{"formula": "Ti₃MoC₄", "sg": "#12", "xc": "r2SCAN", "mean density of states in a window of roughly ±0.2 eV centred on EF [states/eV per atom]": 0.312}
{"formula": "Zr₆PdIn (100) surface", "sg": "#139", "case": "8.8 Å film", "xc": "PBEsol", "mean density of states in a window of roughly ±0.2 eV centred on EF [states/eV per atom]": 1.224}
{"formula": "NiCu₅ (11-20) surface", "sg": "#164", "case": "5.0 Å film", "xc": "HSE12s", "mean density of states in a window of roughly ±0.2 eV centred on EF [states/eV per atom]": 0.244, "electron spin polarization in an energy window around EF [%]": -2.90, "largest local spin magnetic moment μ_spin [μB]": 1.029}
{"formula": "Ni₃GeSe₄ (100) surface", "sg": "#121", "case": "10.7 Å film", "xc": "r2SCAN", "mean density of states in a window of roughly ±0.2 eV centred on EF [states/eV per atom]": 0.684}
{"formula": "Sr₂Ni₃ (100) surface", "sg": "#71", "case": "8.4 Å film", "xc": "BLYP", "mean density of states in a window of roughly ±0.2 eV centred on EF [states/eV per atom]": 1.181}
{"formula": "Ta₃Si (100) surface", "sg": "#82", "case": "10.2 Å film", "xc": "TASK", "mean density of states in a window of roughly ±0.2 eV centred on EF [states/eV per atom]": 0.576}
{"formula": "Ag₂ZnF₅ (001) surface", "sg": "#63", "case": "10.6 Å film", "xc": "PBEsol", "mean density of states in a window of roughly ±0.2 eV centred on EF [states/eV per atom]": 0.653}
{"formula": "Hf2ZrIrAu2Al3", "sg": "Amm2", "case": "(010) surface, 5.8 Å film", "xc": "WC", "mean density of states in a window of roughly ±0.2 eV centred on EF [states/eV per atom]": 0.799}
{"formula": "Zr₂WVC₄ (11-20) surface", "sg": "#160", "case": "7.9 Å film", "xc": "r2SCAN", "mean density of states in a window of roughly ±0.2 eV centred on EF [states/eV per atom]": 0.364}
{"formula": "CoNi₅ (101) surface", "sg": "#123", "case": "4.8 Å film", "xc": "PBEsol", "mean density of states in a window of roughly ±0.2 eV centred on EF [states/eV per atom]": 1.594, "electron spin polarization in an energy window around EF [%]": -78.72, "largest local spin magnetic moment μ_spin [μB]": 1.882}
{"formula": "LaZn2As2", "case": "(10-11) film, about 10 Å thick (on the ordered crystal's own axes)", "xc": "r2SCAN", "mean density of states in a window of roughly ±0.2 eV centred on EF [states/eV per atom]": 0.405}
{"formula": "PdAu6In2", "sg": "C2/m", "case": "(001) surface, 8.0 Å film", "xc": "LDA", "mean density of states in a window of roughly ±0.2 eV centred on EF [states/eV per atom]": 0.363}
{"formula": "IrRhIn₂", "sg": "#225", "xc": "r2SCAN", "mean density of states in a window of roughly ±0.2 eV centred on EF [states/eV per atom]": 0.543, "average Fermi velocity [10⁵ m/s]": 4.103}
{"formula": "TiNb2C", "sg": "P63/mmc", "case": "(10-10) surface, 13.3 Å film", "xc": "r2SCAN", "mean density of states in a window of roughly ±0.2 eV centred on EF [states/eV per atom]": 1.043}
{"formula": "WRuGe₂ (110) surface", "sg": "#225", "case": "6.5 Å film", "xc": "r²SCAN+D3(BJ)-ATM", "mean density of states in a window of roughly ±0.2 eV centred on EF [states/eV per atom]": 0.863}
{"formula": "MnAu₄Ag (110) surface", "sg": "#123", "case": "9.5 Å film", "xc": "HSEsol", "remark": "not the ground state", "mean density of states in a window of roughly ±0.2 eV centred on EF [states/eV per atom]": 0.316, "electron spin polarization in an energy window around EF [%]": -4.11, "largest local spin magnetic moment μ_spin [μB]": 4.614}